| Compound | Symmetry | System | Theory | Remark | ΔE_sub [eV] |
|---|---|---|---|---|---|
| BaZn2Sb2 | I4/mmm | point defect S(Sb), on 1 of 10 sublattice sites | GGA-PBEsol | - | -0.85 |
| Sb10Se3 | R-3m | P substituting for Se (6-fold site), 1 in 12 | PET-OMAD-S (machine-learned potential) | doubtful: it includes the strain energy of another functional's geometry | 0.71 |
| CdSnPAs | I2_12_12_1 | point defect Se(As), on 1 of 8 sublattice sites | PET-OMat-S (machine-learned potential) | - | -0.41 |
| BaIn2O4 | P2_1/m | point defect Ga(In) (site 1 of 2), on 1 of 8 sublattice sites | SOGGA | doubtful: it includes the strain energy of another functional's geometry | -0.28 |
| Hf3Pd5 | P4/mmm | Ni substituting for Pd (site 2 of 3), 1 in 20 | r²SCAN+rVV10 | doubtful: it includes the strain energy of another functional's geometry | 0.72 |
| Hf6C5 | R-3m | Zr substituting for Hf (site 2 of 3), 1 in 18 | HSE | doubtful: it includes the strain energy of another functional's geometry | -0.01 |
| MgPb3Sn2Te6 | P-1 | Sb substituting for Te (next to 3 Pb and 3 Sn), 1 in 18 | PET-OMAD-S (machine-learned potential) | - | 0.78 |
| Ag2HgSiS4 | Pmn2_1 | point defect In(Hg), on 1 of 4 sublattice sites | PET-MAD-S 1.6 (machine-learned potential) | - | -0.73 |
| VTaO4 | I-4m2 | Ni substituting for V, 1 in 5 | GGA-PBEsol | - | 3.13 |
| Zn2SiO4 phase II | - | point defect Pt(Si), on 1 of 4 sublattice sites | LDA | doubtful: it includes the strain energy of another functional's geometry | 10.62 |
| Ru2PtNiAl4 | P4mm | point defect Mn(Ru) (14-fold site), on 1 of 8 sublattice sites | GGA-PBEsol | - | 0.87 |
| ordered Si0.5Ge0.5 | P-4m2 | point defect As(Ge) (next to 4 Si), on 1 of 32 sublattice sites | GGA-PBEsol | doubtful | 0.32 |
| SrNiAl2 | Cmcm | Si substituting for Al, 1 in 16 | MACE-MPA-0 (machine-learned potential) | - | -0.19 |
| CaCu2As2 | Cmme | point defect Zn(Cu) (5-fold site), on 1 of 12 sublattice sites | r²SCAN+rVV10 | - | 0.14 |
| ScTe | P6_3/mmc | point defect In(Sc), on 1 of 16 sublattice sites | r²SCAN+SOC | doubtful: it includes the strain energy of another functional's geometry | 2.20 |
| Mn2Rh3Sb | P-3m1 | V substituting for Mn, 1 in 12 | r²SCAN | doubtful: it includes the strain energy of another functional's geometry | 0.78 |
| ordered Mg0.375Zn0.625Se0.5Te0.5 | Pm | point defect I(Te) (site 3 of 4), on 1 of 8 sublattice sites | MACE-MPA-0+D3(BJ) (machine-learned potential) | - | -0.26 |
| ZrS2I2 | - | point defect As(S) (site 2 of 2) in a sheet, on 1 of 12 sublattice sites | HSE | - | 1.47 |
| SrMg2I6 | - | point defect Br(I) (next to 2 Mg and 1 Sr) in a sheet, on 1 of 18 sublattice sites | PET-OMAD-S (machine-learned potential) | - | -0.54 |
| CrNiP | P-62m | point defect S(P) (9-fold site), on 1 of 9 sublattice sites | r²SCAN | - | 0.89 |
| NbPd5Ag2 | I4/mmm | In substituting for Pd (next to 4 Ag, 2 Nb and 6 Pd), 1 in 20 | HSE | doubtful: it includes the strain energy of another functional's geometry | -0.17 |
| Ti3SiO8 | Pm | point defect Bi(Ti) (site 3 of 3), on 1 of 6 sublattice sites | HSE | - | 8.72 |
| ordered Mg0.25Cd0.5Hg0.25Te | I-42m | point defect Ga(Hg), on 1 of 4 sublattice sites | r²SCAN+D3(BJ)-ATM | doubtful | 0.37 |
| BaWO4 | C2/c | point defect As(W), on 1 of 4 sublattice sites | GGA-PBEsol | - | 5.67 |